| Compound | Symmetry | Case | Theory | Surface energy [J/m^2] |
|---|---|---|---|---|
| (010) TiPdSi2 surface | P21/m | d_slab = 3.5 Å | DFT (PBEsol) | 1.57 |